DFT results

r²SCAN+rVV10 gives CaSnS2F (space group P4/nmm) a mean Bader charge (Ca) of 1.62 e, a mean Bader charge (Sn) of 1.32 e, a mean Bader charge (S) of -1.05 e and a mean Bader charge (F) of -0.84 e.
r2SCAN meta-GGA predicts that PdCuGa5 (space group C2/c) has a mean Bader charge (Pd) of -0.77 e, a mean Bader charge (Cu) of -0.30 e and a mean Bader charge (Ga) of 0.21 e.
r2SCAN meta-GGA predicts that Y3Rh4B4C3 (space group I4/mmm) has a mean Bader charge (Y) of 1.91 e, a mean Bader charge (Rh) of -0.47 e, a mean Bader charge (B) of 0.77 e and a mean Bader charge (C) of -2.31 e.
r2SCAN meta-GGA predicts that Hf2ZrPd4Si4 (space group Immm) has a mean Bader charge (Hf) of 1.71 e, a mean Bader charge (Zr) of 1.56 e, a mean Bader charge (Pd) of -0.96 e and a mean Bader charge (Si) of -0.28 e.
r2SCAN meta-GGA gives Cs4OsO4 (space group I4/m) a mean Bader charge (Cs) of 0.82 e, a mean Bader charge (Os) of 1.54 e and a mean Bader charge (O) of -1.20 e.
r²SCAN+U predicts that Ca2MnNbO6 (space group P21/m) has a mean Bader charge (Ca) of 1.60 e, a mean Bader charge (Mn) of 1.84 e, a mean Bader charge (Nb) of 2.84 e and a mean Bader charge (O) of -1.31 e.
r2SCAN meta-GGA predicts that Sc4GaTe (space group Pnma) has a mean Bader charge (Sc) of 1.18 e, a mean Bader charge (Ga) of -2.83 e and a mean Bader charge (Te) of -1.89 e.
r²SCAN+U gives LiBiNiF6 (space group P42nm) a mean Bader charge (Li) of 0.93 e, a mean Bader charge (Bi) of 2.26 e, a mean Bader charge (Ni) of 1.50 e and a mean Bader charge (F) of -0.78 e.
r2SCAN meta-GGA gives Ta2Co3Si (space group P63/mmc) a mean Bader charge (Ta) of 1.11 e, a mean Bader charge (Co) of -0.67 e and a mean Bader charge (Si) of -0.23 e.
r2SCAN meta-GGA predicts that Ba3In8Ga3 (space group C2/m) has a mean Bader charge (Ba) of 1.18 e, a mean Bader charge (In) of -0.28 e and a mean Bader charge (Ga) of -0.45 e.
r2SCAN meta-GGA predicts that Cr3Ni13 (space group Amm2) has a mean Bader charge (Cr) of 0.76 e and a mean Bader charge (Ni) of -0.18 e.
r2SCAN meta-GGA gives Sr2Pt4AlGe3 (space group P-4m2) a mean Bader charge (Sr) of 1.42 e, a mean Bader charge (Pt) of -1.38 e, a mean Bader charge (Al) of 1.83 e and a mean Bader charge (Ge) of 0.28 e.
r²SCAN+rVV10 predicts that AgPSe4 (space group P-1) has a mean Bader charge (Ag) of 0.42 e, a mean Bader charge (P) of 0.54 e and a mean Bader charge (Se) of -0.24 e.
r²SCAN+rVV10 gives BaLaCl4 (space group C2/c) a mean Bader charge (Ba) of 1.61 e, a mean Bader charge (La) of 1.56 e and a mean Bader charge (Cl) of -0.79 e.
r²SCAN+rVV10 gives C8H8N4O2S (space group Cc) a mean Bader charge (C) of 0.07 e, a mean Bader charge (H) of 0.17 e, a mean Bader charge (O) of -1.38 e, a mean Bader charge (N) of -0.45 e and a mean Bader charge (S) of 2.61 e.
r2SCAN meta-GGA predicts that Ag4GaAl (space group P-1) has a mean Bader charge (Ag) of -0.26 e, a mean Bader charge (Ga) of 0.09 e and a mean Bader charge (Al) of 0.96 e.